Within r2SCAN, an O atom (bonded to 2 Ga and 1 Zn at 1.86 to 2.10 Å) in amorphous InGaZnO4 (cooled at 270 K/ps) (defect-free, quenched sample 8) (remark: such values missed their lab check; a learned potential made the glass; the sign means little, as η is near 1) is found to have a ¹⁷O C_Q of 2.62 MHz and a quadrupolar asymmetry of 0.97. An O atom (bonded to 1 In, 2 Ga and 1 Zn at 1.86 to 2.42 Å) in non-crystalline In–Ga–Zn oxide with [In]:[Ga]:[Zn] = 4:2:3 (defect-free quenched configuration #3) was studied in LAK on r²SCAN geometries (remark: such values missed their lab check; a learned potential made the glass), where its ¹⁷O C_Q equals -1.46 MHz. Within HSE06 on r²SCAN geometries, an O atom (bonded to 1 In and 3 Zn at 1.96 to 2.32 Å) in amorphous indium-zinc oxide (1:3 In:Zn) (defect-free quenched configuration #2) (remark: such values missed their lab check; a learned potential made the glass) is found to have a ¹⁷O C_Q of -2.22 MHz. An O atom (bonded to 1 In, 1 Ga and 1 Zn at 1.81 to 2.12 Å) in non-crystalline In–Ga–Zn oxide with [In]:[Ga]:[Zn] = 2:2:1 (defect-free quenched configuration #3) was studied in HSE06 on r²SCAN geometries (remark: such values missed their lab check; a learned potential made the glass), where its ¹⁷O C_Q equals 5.16 MHz. An O atom (bonded to 1 In, 1 Ga and 2 Zn; 2.88 Å from the defect) at an O vacancy holding two H (charge 0; as two H on metals; the missing O was bonded to 4 Zn; nearest metals Zn at 1.9 Å, Zn at 2.0 Å, Zn at 2.1 Å, Zn at 2.1 Å and Zn at 3.7 Å) in non-crystalline In–Ga–Zn oxide with [In]:[Ga]:[Zn] = 1:1:4 was studied in HSE06 on r²SCAN geometries (remark: such values missed their lab check; a learned potential made the glass; includes a lasting rearrangement of the glass), where its ¹⁷O C_Q equals -2.53 MHz. An O atom (bonded to 2 In and 2 Zn; 3.89 Å from the defect) at interstitial H (charge +1; as a hydroxyl; nearest metals Zn at 2.6 Å, In at 2.8 Å, Zn at 2.8 Å, In at 2.9 Å and Ga at 3.0 Å) in amorphous In-Ga-Zn oxide (In:Ga:Zn = 5:1:3) was studied in r2SCAN (remark: such values missed their lab check; a learned potential made the glass; includes a lasting rearrangement of the glass), where its ¹⁷O C_Q equals -2.68 MHz and its quadrupolar asymmetry equals 0.74. Within LAK on r²SCAN geometries, an O atom (neighbours Ga at 1.89 Å (which has 5 O), Ga at 2.05 Å (5 O), Ga at 2.07 Å (4 O), Ga at 2.16 Å (5 O); 3.45 Å from the defect) at an O vacancy (charge +2; the missing O was bonded to 3 Ga; nearest metals Ga at 2.4 Å, Ga at 2.5 Å, Ga at 2.6 Å, Ga at 3.5 Å and Ga at 3.5 Å) in amorphous Ga$_{2}$O$_{3}$ (a-Ga$_{2}$O$_{3}$) (remark: such values missed their lab check; a learned potential made the glass; includes a lasting rearrangement of the glass) is found to have a ¹⁷O C_Q of 3.54 MHz and a quadrupolar asymmetry of 0.89. An O atom (bonded to 1 In and 2 Ga; 2.66 Å from the defect) at interstitial H (charge +1; as a hydroxyl; nearest metals Ga at 2.3 Å, In at 2.5 Å, In at 2.5 Å, Ga at 2.7 Å and Ga at 2.9 Å) in amorphous indium-gallium oxide (1:2 In:Ga) was studied in HSE06 on r²SCAN geometries (remark: such values missed their lab check; a learned potential made the glass), where its ¹⁷O C_Q equals 5.17 MHz. Within LAK on r²SCAN geometries, an O atom (bonded to 2 In and 1 Ga at 1.81 to 2.28 Å) in non-crystalline In–Ga–Zn oxide with [In]:[Ga]:[Zn] = 4:1:1 (defect-free quenched configuration #2) (remark: such values missed their lab check; a learned potential made the glass) is found to have a ¹⁷O C_Q of 4.35 MHz. Within HSE06 on r²SCAN geometries, an O atom (bonded to 3 Ga; 2.52 Å from the defect) at an O vacancy (charge 0; the missing O was bonded to 4 Ga; nearest metals Ga at 1.3 Å, Ga at 1.6 Å, Ga at 2.3 Å, Ga at 2.3 Å and Ga at 3.4 Å) in amorphous In-Ga oxide (In:Ga = 1:5) (remark: such values missed their lab check; a learned potential made the glass) is found to have a ¹⁷O C_Q of 6.17 MHz. Within HSE06 on r²SCAN geometries, an O atom (bonded to 3 In and 1 Zn; 2.67 Å from the defect) at an O vacancy holding one H (charge +1; as H on metal; the missing O was bonded to 3 In and 1 Ga; nearest metals Ga at 1.9 Å, In at 2.2 Å, In at 2.4 Å, In at 2.5 Å and Ga at 3.4 Å) in amorphous In-Ga-Zn oxide (In:Ga:Zn = 2:1:2) (remark: such values missed their lab check; a learned potential made the glass) is found to have a ¹⁷O C_Q of 3.55 MHz.